Relaxed structures from a DFT study of the recoil ejection of HCl from the surface of hydroxylated monoclinic HfO2(-111), with 2.3 terminal OH and 2.3 bridging OH per nm², then modified (added HCl: 6.1 per nm²)

They can include metastable forms, forms that only their symmetry keeps from distorting, and reference structures, such as a clean host or a free molecule. Many lattices were held, and may come from another functional. Learned potentials proposed many of the starting structures, and made any amorphous part.

A slab (8 Cl, 20 H, 36 Hf and 78 O atoms), relaxed in r2SCAN with the first 45 atoms held:
142
Lattice="11.8704 0 0 -4.9449 11.0328 0 0 0 27" pbc="T T F"
H 5.751 0.775 2.004
H 0.148 4.439 2
H 6.411 8.122 2.001
O 6.536 0.742 2.556
O 0.933 4.409 2.553
O 7.196 8.091 2.554
H 7.313 2.317 2.789
H 1.708 5.995 2.787
H -3.897 9.674 2.787
O 7.827 3.063 3.194
O 2.221 6.74 3.193
O -3.384 10.418 3.194
O 10.59 0.437 3.717
O 4.985 4.115 3.717
O -0.62 7.793 3.717
O 4.18 0.523 3.891
O -1.425 4.201 3.891
O 4.84 7.878 3.891
O 1.743 1.992 4.309
Hf 9.5 2.307 4.263
O 8.008 5.67 4.308
Hf 3.895 5.984 4.263
O 2.403 9.348 4.307
Hf -1.71 9.662 4.263
Hf 6.26 0.164 4.485
O 8.253 0.694 4.528
Hf 3.756 2.563 4.468
Hf 0.655 3.841 4.484
O 2.648 4.372 4.528
Hf -1.849 6.241 4.467
Hf 6.92 7.519 4.484
O -2.957 8.05 4.527
Hf 4.416 9.918 4.467
Hf 0.508 0.409 4.787
Hf 6.774 4.087 4.787
Hf 1.168 7.764 4.787
O 5.817 2.115 5.188
O 0.213 5.793 5.187
O 6.478 9.47 5.187
O -0.555 2.245 5.378
O 5.71 5.923 5.378
O 0.105 9.6 5.378
O 8.502 3.201 5.729
O 2.897 6.879 5.728
O -2.708 10.556 5.728
O 3.719 2.784 6.426
O -1.892 6.459 6.427
O 4.369 10.139 6.427
O 6.61 0.174 6.809
O 1.022 3.841 6.811
O 7.278 7.522 6.795
O 0.198 0.288 6.949
O 6.466 3.981 6.939
O 0.851 7.655 6.934
Hf 5.483 1.996 7.303
Hf -0.108 5.659 7.283
Hf 6.141 9.342 7.297
O -1.378 4.083 7.533
Hf 5.985 5.976 7.545
O 4.874 7.767 7.539
O 4.208 0.408 7.562
Hf -0.265 2.289 7.567
Hf 0.374 9.656 7.552
O 9.638 1.678 7.71
Hf 8.546 3.51 7.729
O 4.023 5.371 7.71
Hf 2.922 7.197 7.73
O -1.591 9.017 7.698
Hf -2.684 10.835 7.742
Hf 8.386 0.101 7.974
Hf 2.794 3.78 7.978
Hf -2.833 7.444 7.978
O 1.788 1.775 8.294
O 8.021 5.49 8.289
O 2.388 9.168 8.287
O 7.265 1.971 8.51
O 1.644 5.666 8.511
O -3.989 9.285 8.534
O 4.523 2.932 8.858
O -1.098 6.565 8.857
O 5.154 10.251 8.87
O -0.246 2.611 9.58
O 6.013 6.319 9.581
O 0.335 9.955 9.597
O 8.884 3.634 9.899
O 3.241 7.319 9.917
O -2.377 10.827 9.931
O 2.373 3.679 10.035
O -3.141 7.345 10.105
O 3.054 10.998 10.063
Hf 1.488 1.678 10.397
Hf 7.676 5.364 10.389
Hf 2.034 9.083 10.392
Hf 7.609 1.98 10.632
Hf 1.994 5.636 10.636
O 0.198 0.09 10.704
O 6.504 3.778 10.713
O 0.864 7.446 10.723
Hf -3.705 9.304 10.678
O 5.669 1.418 10.901
Hf 4.48 3.259 10.896
O -0.008 5.063 10.912
Hf -1.053 6.838 10.852
O 6.236 8.746 10.943
Hf 5.154 10.644 10.877
O 9.61 1.569 11.17
Hf -1.232 3.398 11.202
O 3.982 5.258 11.181
Hf 4.975 7.115 11.184
Hf -0.598 10.976 11.188
O 3.241 1.706 11.404
O -1.602 8.902 11.445
O 9.415 5.312 11.656
O 3.782 9.046 11.654
O 0.506 2.538 11.999
O 6.724 6.212 12.034
O 1.103 9.958 12.009
H -1.453 8.793 12.412
H 9.435 5.405 12.629
H 3.783 9.077 12.631
O 7.546 1.976 12.798
O 1.896 5.666 12.796
H 0.767 2.556 12.94
H 6.564 5.802 12.896
O -3.766 9.467 12.851
H 1.33 9.998 12.954
H 6.72 2.327 13.224
H 1.073 6.005 13.231
H 7.238 9.773 13.23
H 8.347 2.277 13.295
H 2.695 5.946 13.306
H -3.027 9.919 13.335
Cl 4.964 3.364 13.437
Cl -0.77 6.95 13.457
Cl 5.461 10.71 13.466
Cl -1.205 10.838 13.64
Cl 10.072 3.385 13.68
Cl 4.438 7.087 13.667
H 3.018 2.792 14.372
H 3.592 10.394 14.577
Cl 1.824 2.733 14.895
Cl 2.384 10.13 14.993
